At the strained cells' stresses (r²SCAN) level, Bi8Sn2AuRh9Zr6Hf4 (P-4, no. 81) (temperature: 900, bands: hse06, carriers: electrons, doping: 19) shows a longitudinal modulus C_L as entered in AMSET of 209 GPa.